{"compound": "rearranged form of fluorinated wurtzite ZnO(10-10), with F", "system": "recoil ejection of Zn from the surface, Zn pushed directly away from the surface along its normal, 4 Zn-F and 1 Zn-O bonds holding it, 1.34 Å beneath the uppermost atom, 1.34 nm² cell at 0 K", "method": "r2SCAN molecular dynamics", "remark": "not checked against measurements; may be off, as the trajectory didn't conserve energy well; it passes close to another atom; from the kinematics of one elastic head-on hit from behind, so not a sputtering threshold", "minimum incident He ion energy to reach the recoil threshold [eV]": 22.0, "minimum incident Ne ion energy to reach the recoil threshold [eV]": 6.64, "minimum incident Ar ion energy to reach the recoil threshold [eV]": 5.08, "minimum incident Kr ion energy to reach the recoil threshold [eV]": 4.86, "minimum incident Xe ion energy to reach the recoil threshold [eV]": 5.39, "threshold electron energy for knock-on ejection [keV]": 127}
{"compound": "hydroxylated MgO(111), with 13.1 bridging OH per nm²", "system": "recoil ejection of H from the surface, topmost H, bonded to 1 surface O atom, initial velocity along the outward normal, 0.91 nm² supercell, T = 0 K", "method": "r2SCAN molecular dynamics", "remark": "not checked against measurements; from the kinematics of one elastic head-on hit from behind, so not a sputtering threshold", "minimum incident He ion energy to reach the recoil threshold [eV]": 8.55, "minimum incident Ne ion energy to reach the recoil threshold [eV]": 30.3, "minimum incident Ar ion energy to reach the recoil threshold [eV]": 57.2, "minimum incident Kr ion energy to reach the recoil threshold [eV]": 117, "minimum incident Xe ion energy to reach the recoil threshold [eV]": 182, "threshold electron energy for knock-on ejection [keV]": 2.52}